Calculated properties

crystal & symmetry & system & experimental value & method & remark & vt (polycrystal) [km s⁻¹] & elastic-constant Debye temperature TD [K] \\
\hline
MoN2Ti & P-3m1, #164 & ordered P-3m1 structure with 62% unlike-atom pairs & - & MACE-MPA-0 (machine-learned potential) & - & 4.585 & 711.3 \\
CrN & I4/mmm, #139 & - & - & optB86b-vdW & - & 4.823 & 776.6 \\
NbO4Sc & Cmmm, #65 & - & - & DFT (PBE) & - & 4.425 & 639.4 \\
AlAsInSb & Pmm2, #25 & - & - & PBE+D3(BJ) & - & 2.390 & 258.7 \\
Ag2S4SnZn & I-42m, #121 & - & - & DFT (r2SCAN) & - & 1.938 & 228.9 \\
B4 MgS & - & relaxed from Cmc2_1 & - & DFT (PBEsol) & - & 2.927 & 347.5 \\
Pd6Si2Ge & P3 & - & - & SevenNet-0 (machine-learned potential) & doubtful: it relaxed to a cell whose proportions differ from the given one's by over 8% & 1.550 & 212.9 \\
Mo2VZr & P2/m, #10 & - & - & DFT (PBEsol) & - & 2.422 & 323.2 \\
As2In3P & Imm2, #44 & - & - & r²SCAN+D3(BJ) & - & 2.403 & 265.5 \\
MgZnSe2 & P3m1 & - & - & DFT (LDA) & - & 2.052 & 238.4 \\
GeOP2Si & Cc, #9 & - & - & DFT (PBEsol) & - & 3.169 & 390.5 \\
InN & F-43m, #216 & - & InN (P63mc): Debye temperature = 660 K (calorimetric, fit over narrow temperature range, heat capacity Debye fit) & PBE+SOC & - & 2.710 & 354.7 \\
β-N4Sn3 & - & - & - & DFT (PBEsol) & - & 2.306 & 303.7 \\
Mo3Ni & Pm-3m & - & - & DFT (PBEsol) & doubtful & 2.901 & 402.4 \\
AlInN4Sc2 & R3m, #160 & ordered R3m structure with 30% unlike-atom pairs & - & PET-MAD-S 1.6 (machine-learned potential) & - & 4.966 & 740.3 \\
Al4As3P & Pmm2, #25 & - & - & DFT (PBEsol) & - & 3.479 & 409.7 \\
CdHgSe3Zn & C222, #21 & - & - & PET-OMat-S (machine-learned potential) & - & 1.729 & 190.1 \\
GeSn & P6_3mc, #186 & - & - & GFN1-xTB (tight binding) & - & 2.029 & 222.7 \\
Ru3Cu & Pmm2 & - & - & DFT (PBEsol) & - & 3.190 & 452.8 \\
InGa2P3 & Imm2 & - & - & DFT (PBE) & - & 3.175 & 371.0 \\
As2GaIn & Amm2, #38 & - & - & r²SCAN+rVV10 & - & 2.565 & 289.9 \\
Si-XII & - & - & Si (Fd-3m): transverse speed of sound = 5.39 km/s (single crystal); Si (phase not stated): Debye temperature = 645 K (listed as high-temperature value) & vdW-DF-C09 & - & 4.979 & 620.7 \\
Al2LiNaSe4 & C222_1, #20 & - & - & DFT (PBEsol) & - & 1.634 & 186.8 \\
GeHfO4 & Cmmm, #65 & - & - & DFT (PBE) & - & 3.773 & 558.0 \\
RbAg2I3 & Cmcm & - & - & DFT (PBEsol) & - & 1.082 & 107.8 \\
AgCl6InK2 & Fm-3m, #225 & - & - & DFT (PBE) & doubtful & 1.490 & 163.4 \\
fcc La & Fm-3m, #225 & - & Debye temperature = 142 K (β, fcc); La (P63/mmc): transverse speed of sound = 1.5 km/s & DFT (PBE) & - & 1.522 & 151.4 \\
cinnabar-type CdTe & P3_121, #152 & - & CdTe (cubic, F-43m): Debye temperature = 162 K (300 K); CdTe (zincblende, F-43m): transverse speed of sound = 1.7 km/s (300 K) & DFT (r2SCAN) & - & 1.694 & 179.0 \\
wurtzite OZn & - & - & transverse speed of sound = 2.86 km/s (298 K), Debye temperature = 415.8 K (wurtzite, single crystal, 293 K, from elastic constants, ultrasonic pulse) & PBE+D3(BJ) & - & 2.638 & 386.1 \\
Cd2SeTe & P-4m2, #115 & - & - & DFT (PBE) & - & 1.569 & 163.0 \\
C6Si5Sn & P31m, #157 & - & - & DFT (PBE) & - & 6.309 & 921.2 \\
Ag4SSe & Amm2, #38 & - & - & DFT (PBE) & - & 1.109 & 129.4 \\